CoCl4(OH)²⁻ (aq), trigonal bipyramidal, quintet by ωB97M-V/SMD//B3LYP-D4 with no outer waters -> Co–Cl Wiberg bond index (min) 0.26, largest Wiberg index of any bond between cobalt and chlorine 0.45, Wiberg index for the cobalt–hydroxide bond 0.62